First-principles data

According to r²SCAN+rVV10, the Ir (001)/β-gallia-type Ga2O3 (010) interface (remark: this method failed a lab check: a work of adhesion's change between two substrates) has a work of separation of 2.48 J/m^2, a work of adhesion (capped at twice the metal surface energy) of 2.48 J/m^2 and a θc of 108 °.
According to r²SCAN+rVV10, Fm-3m LiCl(100) on Pm-3m Ca3BiN(100) has a work of separation of 0.629 J/m^2, a minimum distance across the interface d_min of 1.93 Å and a dipole potential step across the interface of 0.574 eV.
At the r²SCAN+rVV10 level, tetragonal K2PtCl4 (001) grown on monoclinic TaON (100) shows a work of separation of 0.217 J/m^2, a minimum distance across the interface d_min of 2.71 Å and a dipole potential step across the interface of -1.20 eV.
At the r²SCAN+rVV10 level, Pm-3m NbIr3(111) on P63/mmc Mg(0001) shows a work of separation of 3.01 J/m^2, a minimum distance across the interface d_min of 2.56 Å and a ΔΦ (NbIr3 relative to Mg) of 1.51 eV.